Computed values

1. TlCu3Se2 [P-3m1]: AFQMC on cohesion (against r2SCAN) auxiliary-field quantum Monte Carlo correction to the cohesive energy -0.06 eV/atom
2. Si$_2$BON$_3$ [R32, rhombohedral]: AFQMC on cohesion (against r2SCAN) auxiliary-field quantum Monte Carlo correction to the cohesive energy 0.00 eV/atom